| Compound | Symmetry | Functional | Remark | Net moment [μB per atom] |
|---|---|---|---|---|
| Zr2Ti2VN5 | Immm | PBE | not the ground state | 0.16 |